First-principles data

Ag_Pt in free-standing monolayer 1T-PtSe2; dielectric-dependent range-separated hybrid r2SCAN; stable charge state at midgap Fermi level 0.00 e; most positive stable charge state 1 e; minimum stable charge state -1 e
Ni adsorbed on free-standing single-layer 2H-WSe2; r2SCAN+rVV10 (remark: a further charge may be stable); stable charge state at midgap Fermi level 0.00 e
C on Se's site in free-standing monolayer MoSSe (Janus 2H); dielectric-dependent range-separated hybrid r2SCAN (remark: a charge is only barely stable); stable charge state at midgap Fermi level 0.00 e; most positive stable charge state 1 e; minimum stable charge state -1 e
interstitial Li inside the layer in free-standing monolayer 2H-MoTe2; r2SCAN+rVV10; stable charge state at midgap Fermi level 0.00 e